Formula  Symmetry  Case  Theory  Mean atomic volume [Å3/atom]
rhombohedral AuAlS$_{2}$  R$\bar{3}$m, no. 166  -  r²SCAN+rVV10  19
monoclinic Ti$_{2}$S$_{3}$Se  C2/m, no. 12  -  rVV10  20
Tl2PBi  I-42d  -  hybrid DFT (HSE06)  33
Zr4InSnN2  P-6m2  -  WC  17
orthorhombic MoCo  Pmma, no. 51  -  DFT (PBEsol)  12
hexagonal SrHOBr  P6$_{3}$mc, no. 186  -  r²SCAN+D3(BJ)  20
tetragonal Rb$_{2}$MoI$_{4}$Br$_{2}$  I4/mmm, no. 139  -  BEEF-vdW  42
orthorhombic VCrB$_{2}$  Amm2, no. 38  at 10 gigapascals  SOGGA11  9
ZnO2  Pa-3  +1% biaxial strain in the (001) plane  AM05  10
MgCd3Te2S2  Fmm2  -  PET-MAD-S 1.6 (machine-learned potential)  29
Ca2LaGaN  P4/mmm  -  DFT (r2SCAN)  24
monoclinic GaAlP$_{2}$  C2/m, no. 12  at 0.5 gigapascals  DFT (r2SCAN)  21
monoclinic IrAgCu$_{3}$  Cm, no. 8  biaxially strained by +1.2% in the (001) plane  DFT (r2SCAN)  14
rhombohedral ScIn$_{3}$O$_{6}$  R3, no. 146  -  DFT (PBEsol)  12
Cu2NiSiO4  P2/m  +0.8% uniaxial strain along [001]  AM05+U  10
rhombohedral SnB$_{2}$TiO$_{6}$  R$\bar{3}$, no. 148  biaxially strained by +1.6% in the (11$\bar{2}$0) plane  DFT (PBEsol)  11